DFT results

When rhombohedral Al₆GaSb₇ (space group R3m) is calculated with DFT-PBEsol, the hole mass (harmonic mean over directions) is 0.123 m_e.
When monoclinic Al₂Y₅LaO₁₂ (space group Cm) (+3.38% shear deformation between [001] and [010]) is calculated with DFT-r2SCAN (remark: doubtful), the hole mass (harmonic mean over directions) is 1.998 m_e.
When trigonal Al₃InP₂As₂ (space group P3m1) is calculated with optB88-vdW, the hole mass (harmonic mean over directions) is 0.238 m_e.
We ran DFT (LDA) on monoclinic GaAuCl₄ (space group C2/m) (remark: doubtful) and found that its hole mass (harmonic mean over directions) is 3.052 m_e.
We ran rev-vdW-DF2 on PbHfO2S (space group P4/mmm) (at 10 GPa) (remark: doubtful) and found that its hole mass (harmonic mean over directions) is 0.268 m_e.
We ran DFT-PBE on orthorhombic GaB₂As₃ (space group Imm2) (biaxial ε∥ = -0.5%, (001) plane) and found that its hole mass (harmonic mean over directions) is 0.201 m_e, its energy relative to the unstrained cell is 0.541 meV/atom and its mean in-plane stress, positive in tension is -1.035 GPa.
We ran DFT-PBE on rhombohedral Al₂LuLaO₆ (space group R32) (biaxial ε∥ = +1%, (0001) plane) and found that its hole mass (harmonic mean over directions) is 0.928 m_e, its energy relative to the unstrained cell is 2.757 meV/atom and its mean in-plane stress, positive in tension is 4.399 GPa.
When monoclinic LuYF₆ (space group P2/m) is calculated with DFT-PBEsol (remark: doubtful), the hole mass (harmonic mean over directions) is 2.221 m_e.
When orthorhombic Cu₂CsBr₃ (space group Cmcm) (same cell size and shape as CsCu₂Cl₃) is calculated with DFT-PBEsol, the hole mass (harmonic mean over directions) is 1.433 m_e.
We ran PBE+D3(BJ) on SrZrO2I2 (space group P4mm) (remark: doubtful) and found that its hole mass (harmonic mean over directions) is 0.703 m_e.
We ran DFT-PBEsol on rhombohedral GaInO₃ (space group R32) (biaxial ε∥ = -2%, (0001) plane) (remark: doubtful) and found that its hole mass (harmonic mean over directions) is 2.132 m_e.
We ran DFT-r2SCAN on orthorhombic TiLa₂O₅ (biaxial ε∥ = -1%, (001) plane) and found that its hole mass (harmonic mean over directions) is 2.235 m_e.
We ran DFT-PBEsol on tetragonal Al₂GaSb₃ (space group I4̄m2) and found that its hole mass (harmonic mean over directions) is 0.120 m_e.
When trigonal GaSc₂N₃ (space group P3̄m1) (biaxial ε∥ = +2.4%, (0001) plane) is calculated with LAK, the hole mass (harmonic mean over directions) is 0.651 m_e, the energy relative to the unstrained cell is 19.41 meV/atom and the mean in-plane stress, positive in tension is 11.54 GPa.
We ran DFT-PBE on monoclinic SnZn₄SiO₈ (space group P2/m) and found that its hole mass (harmonic mean over directions) is 1.295 m_e.
When KI (space group Pm-3m) (+2.4% biaxial strain in the (110) plane) is calculated with rSCAN, the hole mass (harmonic mean over directions) is 0.861 m_e.
When rhombohedral TaLi₂SbO₆ (space group R3̄) is calculated with AM05, the hole mass (harmonic mean over directions) is 2.211 m_e, the shear modulus (Hill average) is 98.00 GPa, the Young's modulus (Hill average) is 239.7 GPa, the elastic constant C11 is 269.0 GPa and the elastic constant C12 is 52.36 GPa.
We ran PW91 on monoclinic hafnia (space group P2₁/c) (biaxial ε∥ = -2%, (001) plane) (remark: doubtful) and found that its hole mass (harmonic mean over directions) is 2.977 m_e.
We ran GLLB-SC on trigonal PtHfS₂Se₂ (space group P3m1) ([11̄00] axis strained uniaxially by +1%) and found that its hole mass (harmonic mean over directions) is 1.302 m_e.
We ran PW91 on tetragonal AlVO₄ (aluminium vanadate) (space group I4̄m2) and found that its hole mass (harmonic mean over directions) is 1.937 m_e.
We ran GLLB-SC on MoWO6 (space group P4mm) (remark: doubtful) and found that its hole mass (harmonic mean over directions) is 1.867 m_e.
We ran DFT-PBE on rhombohedral NbTaLiNaO₆ (space group R3) and found that its hole mass (harmonic mean over directions) is 2.761 m_e.
We ran DFT-PBE on trigonal ZnCd₃Te₄ (space group P3m1) and found that its hole mass (harmonic mean over directions) is 0.163 m_e, its shear modulus (Hill average) is 14.40 GPa, its Young's modulus (Hill average) is 38.19 GPa, its elastic constant C11 is 55.53 GPa and its elastic constant C12 is 28.65 GPa.
We ran DFT-PBEsol on CdHfO3 (space group C2/m) and found that its hole mass (harmonic mean over directions) is 1.465 m_e.